| Formula | Space group | System | Theory | Remark | Result |
|---|---|---|---|---|---|
| rock-salt MgO | - | oxygen self-interstitial, charge +1, spin 1/2, about C2h symmetry, nucleus: Mg with 6 O at 1.97 to 2.12 Å, 2.12 Å from the atom with the most spin, mean of 2 alike | DD-PBE0 on HSE06 geometries | the isotropic part lacks core polarization | isotropic HFCC of magnesium-25 1.23 MHz; magnesium-25 anisotropic HFCC b defined by A∥ = a_iso + 2b -0.50 MHz |
| IrSi | Pnma | slip by [010] on (101), between atomic planes 1.69 Å apart, axes b < a < c | DFT-r2SCAN | - | slip vector magnitude 3.259 angstrom |
| SiH2Br* → SiHBr* + H* on the Si-terminated Mo3Si(110) surface | - | - | harmonic transition-state theory on rev-vdW-DF2 | this method missed its lab check on barriers | log10(kf/s⁻¹) at 200 °C 9.7; log10(kf/s⁻¹) at 300 °C 10.3; log10(kf/s⁻¹) at 400 °C 10.7; 300 °C reverse rate constant per site at unit coverages, log10(k/s⁻¹) 11.3 |
| Mo native oxide, modeled as a-MoO3 with 4.1 OH/nm² | - | reaction HfCp2Me2 → HfC12H16* (in which its Hf-C bond parts; HfCp2Me2 = bis(cyclopentadienyl)dimethylhafnium), 10 Pa gas pressure, 1.46 nm² cell | transition-state theory on HSE06-D3(BJ)//r2SCAN+rVV10 | r2SCAN+rVV10 missed its lab check on sticking probabilities; a spin crossing wasn't calculated; an upper limit; no saddle was found; one patch of a glass that a learned potential made | log10 γ (γ = reaction probability per collision) at 250 °C 0.0 |